Simulation summary

* Nb3SiC (Cmcm): PET-MAD-S 1.6 (machine-learned potential) volume 14 Å^3/atom